Simulation summary

2H-WS2 [P63/mmc], p-type conduction by HSE06+SOC → thermoelectric power at 300 K and a carrier density of 1e+18 cm⁻³ 427 uV/K, thermoelectric power at 300 K and a carrier density of 1e+19 cm⁻³ 232 uV/K, thermoelectric power at 300 K and a carrier density of 1e+20 cm⁻³ 80 uV/K, thermoelectric power at 300 K and a carrier density of 1e+21 cm⁻³ 34 uV/K